Computed values

[PET-OMat-S (machine-learned potential)] Sb₂SeTe₂, two-dimensional crystal, strained +3% along both in-plane axes: energy relative to the unstrained cell = 12.05 meV/atom, mean in-plane stress, positive in tension = 1.921 N/m
[PBEsol] SnGeSi8C10 [R3m]: mean electron effective mass = 0.44 m_e